DFT-PBEsol gives a (110) film of Hf5RuRh4 (about 9 Å thick, with Ni for the outermost Rh) a mean NN distance of 2.642 Å, a height difference Δz between the highest and lowest atoms of 6.885 Å and a nearest-neighbour distance from a substitution site to the rest of the slab of 2.522 Å. DFT-r2SCAN predicts that the (10-10) surface of BaPt2CuGa4 (R-3m) (3.7 Å film) has a mean NN distance of 2.552 Å, a height difference between the highest and lowest nuclei in the film of 5.100 Å and a shortest interatomic distance d_min of 2.364 Å. DFT-r2SCAN predicts that NaCrF6 (001) (Fm-3m, no. 225) (8.1 Å thick film) has a mean NN distance of 1.822 Å, a height difference between the highest and lowest nuclei in the film of 7.741 Å and a shortest interatomic distance d_min of 1.707 Å. DFT-r2SCAN gives Sr2Mg6Sn3 (10-10) (P-62m, no. 189) (14.9 Å thick film) a mean NN distance of 2.985 Å, a height difference between the highest and lowest nuclei in the film of 13.14 Å and a shortest interatomic distance d_min of 2.823 Å. DFT-r2SCAN predicts that ScPd2Ga (10-10) (P63/mmc, no. 194) (11.1 Å thick film) has a mean NN distance of 2.584 Å, a height difference between the highest and lowest nuclei in the film of 9.713 Å and a shortest interatomic distance d_min of 2.504 Å. DFT-HSE06 gives perovskite scandium chromite (001) (10.0 Å thick film) (remark: not the ground state) a mean NN distance of 1.960 Å, a height difference between the highest and lowest nuclei in the film of 9.043 Å and a shortest interatomic distance d_min of 1.873 Å. DFT-PBEsol gives a thin film exposing the (101) face of Ir3Si (ca. 11 Å thick, outermost iridium exchanged for rhodium) a mean NN distance of 2.432 Å, a height difference Δz between the highest and lowest atoms of 9.096 Å and a nearest-neighbour distance from a substitution site to the rest of the slab of 2.388 Å. DFT-PBEsol predicts that the (100) surface of ScNbPt2Sn2 (Pmn21) (8.8 Å film) has a mean NN distance of 2.629 Å, a height difference between the highest and lowest nuclei in the film of 7.138 Å and a shortest interatomic distance d_min of 2.564 Å. DFT-PBEsol predicts that the (11-20) surface of CoPtNiAl (R3m) (6.7 Å film) has a mean NN distance of 2.392 Å, a height difference between the highest and lowest nuclei in the film of 5.788 Å and a shortest interatomic distance d_min of 2.298 Å. DFT-HSE06 gives the (11-20) surface of FrScSe2 (P63/mmc) (10.0 Å film) a mean NN distance of 2.867 Å, a height difference between the highest and lowest nuclei in the film of 9.807 Å and a shortest interatomic distance d_min of 2.562 Å. DFT-r2SCAN gives the (010) surface of TlNi3O6 (C2/m) (16.9 Å film) a mean NN distance of 1.937 Å, a height difference between the highest and lowest nuclei in the film of 15.36 Å and a shortest interatomic distance d_min of 1.775 Å. DFT-HSE06 predicts that the (110) surface of CsPbI3 (Cmcm) (9.0 Å film) has a mean NN distance of 3.216 Å, a height difference between the highest and lowest nuclei in the film of 7.691 Å and a shortest interatomic distance d_min of 3.010 Å. DFT-PBEsol predicts that Fe7GaAl4 (10-10) (P-3m1, no. 164) (10.5 Å thick film) has a mean NN distance of 2.408 Å, a height difference between the highest and lowest nuclei in the film of 9.225 Å and a shortest interatomic distance d_min of 2.339 Å. DFT-r2SCAN predicts that FeB-type hafnium monosilicide (001) (Pnma, no. 62) (7.8 Å thick film) has a mean NN distance of 2.540 Å, a height difference between the highest and lowest nuclei in the film of 6.780 Å and a shortest interatomic distance d_min of 2.404 Å. DFT-r2SCAN predicts that WPtAu (100) (P4/nmm, no. 129) (6.9 Å thick film) has a mean NN distance of 2.683 Å, a height difference between the highest and lowest nuclei in the film of 5.553 Å and a shortest interatomic distance d_min of 2.580 Å. r²SCAN+rVV10 gives a 2D form of Ni5GeS2 (I4/mmm, no. 139) (2L) a mean NN distance of 2.265 Å, a height difference Δz between the highest and lowest atoms of 14.69 Å and an average interlayer spacing of 8.559 Å.